Task: estimate the rev-vdW-DF2//r2SCAN+rVV10 result for the reaction [C4H12NSi]* + Mo(CO)6 → [C4H12NSi]Mo(CO)5* + CO at a full inhibitor layer of bis(dimethylamino)dimethylsilane (bound by SiMe2(NMe2)2 + H* → SiC4H12N* + C2H7N; 2.1 per nm²) on amorphous SiO₂ with 4.1×10¹⁴ OH/cm² (1.45 nm² cell) (remark: not checked against measurements; one patch of a glass that a learned potential made; the slab has a lower form).
Answer: transition-state energy (relative to the separated reactants) 1.10 eV, activation barrier (from the adsorbed state) 1.55 eV, reaction energy (from the separated reactants to the adsorbed products) 0.40 eV and reaction energy (from the separated reactants to the separated products) 0.41 eV